Al₈Mn₄Y (I4/mmm, no. 139), (100) face / r2SCAN / surface energy: 1.55 J/m2
Pt₃Fe₅ (Cmmm, no. 65), (221) face / r2SCAN / surface energy: 1.93 J/m2
SnCoRh₂ (I4/mmm, no. 139), (213) face / r2SCAN / surface energy: 1.67 J/m2
Sn₃AgZr₅ (P6₃/mcm, no. 193), (11-22) face / r2SCAN / surface energy: 1.52 J/m2